First-principles data

| compound | symmetry | functional | remark | result |
|---|---|---|---|---|
| SrCa3Rh2Ag2N2 | Fmmm, #69 | MACE-MPA-0 (machine-learned potential) | - | Voigt–Reuss–Hill shear modulus 30.43 GPa; VRH-averaged elastic modulus E 77.93 GPa; max. Γ phonon freq. (computed cell) 609.8 1/cm; energy relative to the composition-weighted average of Ca2RhAgN and Sr2RhAgN in their P4/mmm forms 13.33 meV atom⁻¹; νH 0.280; aggregate compressional wave velocity VP 4.287 km/s |
| MnNi2S6 | C2/m, #12 | rVV10 | - | Voigt–Reuss–Hill shear modulus 14.06 GPa; VRH-averaged elastic modulus E 38.12 GPa; maximum spin magnetic moment on a single atom 2.729 μ_B; νH 0.356 |
| Ti3Si4C7 | R3m, #160 | PET-OMat-S+D3(BJ) (machine-learned potential) | - | Voigt–Reuss–Hill shear modulus 68.89 GPa; VRH-averaged elastic modulus E 184.0 GPa; c11 351.7 GPa; c12 111.9 GPa; c13 89.08 GPa; c33 397.3 GPa |
| NaRhSe2 | R3m | PET-OMat-S (machine-learned potential) | - | Voigt–Reuss–Hill shear modulus 21.68 GPa; VRH-averaged elastic modulus E 57.86 GPa; c11 100.5 GPa; c12 37.91 GPa; c13 37.32 GPa; c33 98.93 GPa |
| AgAu3Sn4Sb4 | P-43m, #215 | optB88-vdW | - | Voigt–Reuss–Hill shear modulus 7.93 GPa; VRH-averaged elastic modulus E 22.84 GPa; max. Γ phonon freq. (computed cell) 121.2 1/cm; energy relative to the composition-weighted average of AgSnSb and AuSnSb in their F-43m forms 0.730 meV atom⁻¹; νH 0.441; aggregate compressional wave velocity VP 2.985 km/s |
| Zr2V2CuAg3Ga8 | Fmm2, #42 | MACE-MPA-0 (machine-learned potential) | - | Voigt–Reuss–Hill shear modulus 41.10 GPa; VRH-averaged elastic modulus E 108.0 GPa; max. Γ phonon freq. (computed cell) 213.5 1/cm; energy relative to the composition-weighted average of ZrVCu2Ga4 and ZrVAg2Ga4 in their P4mm forms 9.453 meV atom⁻¹; νH 0.314; aggregate compressional wave velocity VP 4.476 km/s |
| CsZnAs | P4/nmm | DFT (PBEsol) | - | Voigt–Reuss–Hill shear modulus 14.71 GPa; VRH-averaged elastic modulus E 34.84 GPa; c11 54.89 GPa; c12 10.09 GPa; c13 10.28 GPa; c33 17.55 GPa |
| Sc3CuAl2 | P4/mmm, #123 | SevenNet-0 (machine-learned potential) | - | Voigt–Reuss–Hill shear modulus 14.63 GPa; VRH-averaged elastic modulus E 40.61 GPa; c11 93.29 GPa; c12 70.81 GPa; c13 63.38 GPa; c33 55.44 GPa |
| Zn2CdHgTeSe3 | Cm, #8 | SevenNet-0+D3(BJ) (machine-learned potential) | - | Voigt–Reuss–Hill shear modulus 12.44 GPa; VRH-averaged elastic modulus E 34.53 GPa; max. Γ phonon freq. (computed cell) 191.7 1/cm; energy relative to the composition-weighted average of Zn2CdHgSe4 and Zn2CdHgTe4 in their I-42m forms 6.687 meV atom⁻¹; νH 0.388; aggregate compressional wave velocity VP 3.321 km/s |
| UVMoO6 | Cm | PET-OMat-S (machine-learned potential) | - | Voigt–Reuss–Hill shear modulus 40.77 GPa; VRH-averaged elastic modulus E 111.0 GPa; max. Γ phonon freq. (computed cell) 677.4 1/cm; νH 0.361; aggregate compressional wave velocity VP 5.276 km/s; transverse sound velocity vt of the polycrystalline aggregate 2.459 km/s |
| CoSb2O6 | P-31m | DFT (PBEsol) | not the ground state | Voigt–Reuss–Hill shear modulus 58.51 GPa; VRH-averaged elastic modulus E 154.8 GPa; c11 291.5 GPa; c12 159.3 GPa; c13 83.62 GPa; c33 164.7 GPa |
| IrCo9 | P-6m2 | SevenNet-0 (machine-learned potential) | - | Voigt–Reuss–Hill shear modulus 70.58 GPa; VRH-averaged elastic modulus E 189.1 GPa; c11 324.2 GPa; c12 202.0 GPa; c13 108.0 GPa; c33 303.6 GPa |
| Cu2ZnBr4 | I-42m, #121 | MACE-MPA-0 (machine-learned potential) | - | Voigt–Reuss–Hill shear modulus 10.55 GPa; VRH-averaged elastic modulus E 26.64 GPa; c11 30.36 GPa; c12 11.49 GPa; c13 14.78 GPa; c33 25.48 GPa |
| ScNbO4 | C2/c, #15 | MACE-MPA-0 (machine-learned potential) | - | Voigt–Reuss–Hill shear modulus 48.15 GPa; VRH-averaged elastic modulus E 129.8 GPa; νH 0.348; aggregate compressional wave velocity VP 6.504 km/s; transverse sound velocity vt of the polycrystalline aggregate 3.143 km/s; Debye temperature ΘD from the average sound velocity 466.4 K |
| VMnRuCo | F-43m | PET-OMat-S (machine-learned potential) | - | Voigt–Reuss–Hill shear modulus 85.32 GPa; VRH-averaged elastic modulus E 226.5 GPa; c11 302.1 GPa; c12 176.7 GPa; c44 104.9 GPa; νH 0.327 |
| Sn3Br2I4 | P-3m1 | rVV10 | - | Voigt–Reuss–Hill shear modulus 7.18 GPa; VRH-averaged elastic modulus E 18.97 GPa; c11 28.97 GPa; c12 13.20 GPa |
| MnPd8 | I4/mmm, #139 | SevenNet-0 (machine-learned potential) | - | Voigt–Reuss–Hill shear modulus 38.51 GPa; VRH-averaged elastic modulus E 105.8 GPa; c11 213.3 GPa; c12 78.60 GPa; c13 125.3 GPa; c33 166.6 GPa |
| Sc3UCo6Ge2 | P3m1, #156 | SevenNet-0 (machine-learned potential) | - | Voigt–Reuss–Hill shear modulus 30.64 GPa; VRH-averaged elastic modulus E 85.26 GPa; max. Γ phonon freq. (computed cell) 302.7 1/cm; energy relative to the composition-weighted average of U2Co3Ge and Sc2Co3Ge in their P63/mmc forms 11.83 meV atom⁻¹; νH 0.391; aggregate compressional wave velocity VP 4.530 km/s |
| Pt3Ni5 | Cmmm, #65 | MACE-MPA-0 (machine-learned potential) | - | Voigt–Reuss–Hill shear modulus 85.08 GPa; VRH-averaged elastic modulus E 225.7 GPa; νH 0.326; aggregate compressional wave velocity VP 4.823 km/s; transverse sound velocity vt of the polycrystalline aggregate 2.449 km/s; Debye temperature ΘD from the average sound velocity 348.8 K |
| BeZnSiGeAs4 | C2, #5 | PET-MAD-S 1.6 (machine-learned potential) | - | Voigt–Reuss–Hill shear modulus 47.90 GPa; VRH-averaged elastic modulus E 117.1 GPa; max. Γ phonon freq. (computed cell) 514.9 1/cm; energy relative to the composition-weighted average of BeZnSi2As4 and BeZnGe2As4 in their C2 forms -0.058 meV atom⁻¹; νH 0.222; aggregate compressional wave velocity VP 5.313 km/s |
| ZnCdSi2As4 | I-4, #82 | SevenNet-l3i5 (machine-learned potential) | - | Voigt–Reuss–Hill shear modulus 22.02 GPa; VRH-averaged elastic modulus E 58.95 GPa; max. Γ phonon freq. (computed cell) 333.5 1/cm; νH 0.339; aggregate compressional wave velocity VP 4.383 km/s; transverse sound velocity vt of the polycrystalline aggregate 2.164 km/s |
| Co5NiIn2 | I4/mmm, #139 | SevenNet-0 (machine-learned potential) | - | Voigt–Reuss–Hill shear modulus 45.18 GPa; VRH-averaged elastic modulus E 122.5 GPa; max. Γ phonon freq. (computed cell) 249.1 1/cm; νH 0.356; aggregate compressional wave velocity VP 4.686 km/s; transverse sound velocity vt of the polycrystalline aggregate 2.215 km/s |
| Y3MnAl3SiGe | P-6, #174 | SevenNet-0 (machine-learned potential) | - | Voigt–Reuss–Hill shear modulus 29.82 GPa; VRH-averaged elastic modulus E 78.92 GPa; max. Γ phonon freq. (computed cell) 259.0 1/cm; energy relative to the composition-weighted average of Y3MnAl3Ge2 and Y3MnAl3Si2 in their P-62m forms -1.704 meV atom⁻¹; νH 0.323; aggregate compressional wave velocity VP 4.902 km/s |
| ordered Nb0.6Ta0.4N | Cm, #8 | MACE-MPA-0 (machine-learned potential) | - | Voigt–Reuss–Hill shear modulus 173.1 GPa; VRH-averaged elastic modulus E 454.6 GPa; max. Γ phonon freq. (computed cell) 563.0 1/cm; νH 0.313; aggregate compressional wave velocity VP 7.675 km/s; transverse sound velocity vt of the polycrystalline aggregate 4.002 km/s |